- NbNiAl₂ (I4̄m2), (100) face, film 7.6 angstroms in thickness: DFT (LDA) (remark: doubtful: it includes the strain energy of another functional's geometry) surface energy γ 2.13 J/m2
- Ca₄SnPbO₈ (P2/m): DFT-PBE mean separation ⟨d⟩ between lead and its 6 closest neighbors 2.223 Å, mean separation ⟨d⟩ between tin and its 6 closest neighbors 2.145 Å